Calculated properties

initially clean Al(110) surface with F at a coverage of 4.4 × 10¹⁴ cm⁻², recoil ejection of AlF2 from the surface, AlF2 with 2 Al-F bonds to the surface given a translational kick straight out along the normal, its Al starting 1.43 Å under the highest atom, in a 0.90 nm² cell at 0 K by r2SCAN → mean length of its Al-F bonds to the surface before the kick 1.75 angstrom, mean internal Al-F bond length of the group before the kick 1.65 angstrom, group Bader charge q_Bader before recoil 0.81 e, Bader effective charge of the struck aluminum atom before momentum transfer 2.51 e, average Bader charge on the bonded F neighbours prior to recoil -0.93 e